Computed values

compound  space group  system  theory  remark  result
HfSnSe2Te2  C2/m  +2% biaxial strain in the (100) plane  r²SCAN+D3(BJ)  without LO-TO splitting  highest-frequency Γ mode without LO–TO splitting 195 cm-1
trigonal ordered TiMoS2.5Se1.5  P3m1  +2.25% shear, axes [11-20] and [1-100]  optB88-vdW  -  average DOS within approximately ±0.4 eV of the Fermi level 0.287 states/eV per atom